Sr2NiPt4Si3 (P-4m2)
functional: r²SCAN
Ni spin moment magnitude (with SOC): 0.56 Bohr magnetons

CdCl$_8$Na$_2$U (P2/m)
functional: r2SCAN+U
U spin moment magnitude (with SOC): 1.76 Bohr magnetons
total m$_s$ (with SOC): 1.89 μB per formula unit